Calculated properties

Crystal, System, Functional, Remark, Ti Bader charge (ground state) [e], q_Bader(Ti) with the core hole (hole charge included) [e]
hydroxylated (001) face of anatase-phase TiO2 bearing 4.7 terminal OH groups per square nanometer, "surface Ti atom (bonded to 5 O, and to S of the adsorbate; 1.6 Å below the adsorbate-free surface's top heavy atom) beside intact adsorbed HexSH, 0.78 nm⁻² coverage", r²SCAN on r²SCAN+rVV10 geometries, the real surface's full reconstruction is left out, 2.29, 2.08